First-principles data

[r2SCAN meta-GGA] YBiO2F2 (space group P-4m2): average volume of yttrium atoms by Bader partitioning = 12.3 Å^3, average volume of bismuth atoms by Bader partitioning = 17.1 Å^3, average volume of oxygen atoms by Bader partitioning = 15.4 Å^3, average volume of fluorine atoms by Bader partitioning = 12.1 Å^3
[r²SCAN+U] CrMoF6 (space group R-3): average volume of chromium atoms by Bader partitioning = 7.4 Å^3, average volume of molybdenum atoms by Bader partitioning = 12.7 Å^3, average volume of fluorine atoms by Bader partitioning = 13.8 Å^3
[r2SCAN meta-GGA] YIrC2 (space group Amm2) (remark: metallic, and in good metals electrons carry most of the heat): Pugh ratio (K/G) = 2.23, longitudinal speed of sound = 5.44 km/s, shear sound velocity = 2.88 km/s, v_m = 3.22 km/s, Debye temperature = 402 K, minimum lattice thermal conductivity = 1.1 W/m-K
[r2SCAN meta-GGA] W2Rh3Zn (space group P4/mmm): heat of formation = -0.28 eV per atom
[r²SCAN+U] CoSn2O5 (space group Cmcm): effective hole mass along the crystallographic c axis = 2.5 m0, b-axis hole effective mass = 7.6 m0, m_h* (∥ a) = 23 m0
[r²SCAN+rVV10] BaAg2BiS4 (space group I-42m): ρ × λ (worst axis) = 458 ×10⁻¹⁶ Ω m²
[r²SCAN+rVV10] CuHPO3·2H2O (space group P21/c): m_h at 9° to the (001) plane normal = 10 m0, valence-band hole effective mass at an angle of 9° to a = 26 m0
[r2SCAN meta-GGA] BaRh3Si6 (space group Cmcm): interband ε_2 at 3 eV = 15, interband ε_2 at 5 eV = 11